According to PBE, a sheet of PbSe has a mean in-plane Young's modulus of the sheet of 18.02 N/m.

At the PET-MAD-S 1.6+D3(BJ) (machine-learned potential) level, an atomically thin sheet of zirconium nitride bromide shows a mean in-plane Young's modulus of the sheet of 132.2 N/m.